Simulation summary

CN|Si4|H at −0.48% strain with 6×10¹² holes per cm² / VASP (PBE, rigid bands) / electric-field-induced change in E_g: -18 meV / V_G: -4.78 V / capacitance-equivalent SiO₂ thickness: 1.91 nm